[r2SCAN meta-GGA] Ti3MoCN (space group No. 44), +3% uniaxial strain along [010]: a-axis length = 4.136 angstrom, unit cell dimension b = 4.381 angstrom, unit-cell edge length c = 8.665 angstrom, density ρ = 5.618 g/cm3, mean nearest-neighbour distance = 2.032 angstrom, shortest bond length from N to its first coordination sphere = 2.039 angstrom
[DFT (PBE)] GeBi2S2Te2 (space group Imm2): a-axis length = 5.754 angstrom, unit cell dimension b = 6.190 angstrom, unit-cell edge length c = 12.20 angstrom, density ρ = 6.193 g/cm3, mean nearest-neighbour distance = 2.674 angstrom
[DFT (PBE)] ordered Sc0.5In0.5N (space group No. 123), +3.6% uniaxial strain along [110]: a-axis length = 3.292 angstrom, unit-cell edge length c = 4.597 angstrom, density ρ = 6.263 g/cm3, mean nearest-neighbour distance = 2.277 angstrom, shortest bond length from N to its first coordination sphere = 2.277 angstrom, longest center-to-vertex distance in the N coordination polyhedron = 2.378 angstrom
[PBE+D3(BJ)] WS3 (tungsten trisulfide) (space group No. 129): a-axis length = 6.310 angstrom, unit-cell edge length c = 5.696 angstrom, density ρ = 4.101 g/cm3, mean nearest-neighbour distance = 2.217 angstrom, shortest distance between tungsten and a neighbouring atom = 2.124 angstrom